DFT results

aqueous conversion of [Co(SO4)(OH)(H2O)4] (octahedral, singlet, ligand bound by 1 sulfuryl O) to [Co(SO4)(OH)(H2O)3] (octahedral, quintet, ligand bound by 2 sulfuryl O), balanced by liquid water; ligand, in any protonation state: sulfate by PBE0-D3(BJ)/SMD//B3LYP-D4 with no outer waters (remark: not checked against measurements) => standard Gibbs energy change at 25 °C -19.4 kJ/mol
the aqueous conversion of [Sr(C2H7O7P2)(H2O)7]⁺ (capped square antiprismatic, singlet, ligand bound by 2 phosphoryl O, protonated at alcohol O and phosphoryl O ×3) to [Sr(C2H7O7P2)(H2O)6]⁺ (dodecahedral, singlet, ligand bound by 1 alcohol OH and 1 phosphoryl O, protonated at coordinated alcohol O and phosphoryl O ×3), balanced by liquid water; ligand, in any protonation state: 1-hydroxyethane-1,1-diphosphonate by ωB97M-V/SMD//B3LYP-D4 with no outer waters (remark: not checked against measurements) => standard Gibbs energy change at 25 °C -9.2 kJ/mol
aqueous conversion of [Ge(H2PO4)(H2O)3]⁺ (seesaw, singlet, ligand bound by 1 phosphoryl O, protonated at phosphoryl O ×2) to [Ge(H3PO4)(OH)(H2O)]⁺ (trigonal pyramidal, singlet, ligand bound by 1 phosphoryl O, protonated at phosphoryl O ×3), balanced by liquid water; ligand, in any protonation state: phosphate by LC-ωPBE-D3(BJ)/SMD//B3LYP-D4 with no outer waters (remark: not checked against measurements) => standard Gibbs energy change at 25 °C -8.5 kJ/mol
aqueous conversion of [Ce(C2O4)(OH)(H2O)5]⁺ (square antiprismatic, singlet, ligand bound by 2 carboxyl O) to [Ce(C2O4)(OH)(H2O)4]⁺ (pentagonal bipyramidal, singlet, ligand bound by 2 carboxyl O), balanced by liquid water; ligand, in any protonation state: oxalate by ωB97M-V/SMD//B3LYP-D4 with no outer waters (remark: not checked against measurements) => standard Gibbs energy change at 25 °C -4.1 kJ/mol
aqueous conversion of [Sc(C4H5O6)(H2O)6]²⁺ (dodecahedral, singlet, ligand bound by 1 alcohol OH and 1 carboxyl O, protonated at alcohol O, carboxyl O and coordinated alcohol O) to [Sc(C4H5O6)(H2O)5]²⁺ (square antiprismatic, singlet, ligand bound by 1 alcohol OH and 2 carboxyl O, protonated at alcohol O, carboxyl O and coordinated alcohol O), balanced by liquid water; ligand, in any protonation state: L-tartrate by PBE0-D3(BJ)/SMD//B3LYP-D4 with no outer waters (remark: not checked against measurements) => standard Gibbs energy change at 25 °C -0.4 kJ/mol
aqueous conversion of [Sn(HPO4)(OH)3(H2O)2]⁻ (octahedral, singlet, ligand bound by 1 phosphoryl O, protonated at phosphoryl O) to [Sn(H2PO4)(OH)4(H2O)]⁻ (octahedral, singlet, ligand bound by 1 phosphoryl O, protonated at phosphoryl O ×2), balanced by liquid water; ligand, in any protonation state: phosphate by PBE0-D3(BJ)/SMD//B3LYP-D4 with no outer waters (remark: not checked against measurements) => standard Gibbs energy change at 25 °C -0.4 kJ/mol
aqueous conversion of [Hf(C2O4)3(H2O)2]²⁻ (square antiprismatic, singlet, ligand bound by 6 carboxyl O) to [Hf(C2O4)3(H2O)]²⁻ (capped octahedral, singlet, ligand bound by 6 carboxyl O), balanced by liquid water; ligand, in any protonation state: oxalate by LC-ωPBE-D3(BJ)/SMD//B3LYP-D4 with no outer waters (remark: not checked against measurements) => standard Gibbs energy change at 25 °C 6.2 kJ/mol
aqueous conversion of [Zn(C2H4NO2)3]⁻ (distorted octahedral, singlet, ligand bound by 3 amine N and 3 carboxyl O) to [Zn(C2H4NO2)3(H2O)]⁻ (octahedral, singlet, ligand bound by 3 amine N and 2 carboxyl O), balanced by liquid water; ligand, in any protonation state: glycinate by PBE0-D3(BJ)/SMD//B3LYP-D4 with no outer waters (remark: not checked against measurements) => standard Gibbs energy change at 25 °C 30.5 kJ/mol